Calculated properties

r2SCAN meta-GGA run on Li8As2Se (Immm) finished: electron effective mass along the a axis = 0.35 m_e, effective electron mass in the c direction = 0.35 m_e, electron effective mass m_e* along the b direction = 0.88 m_e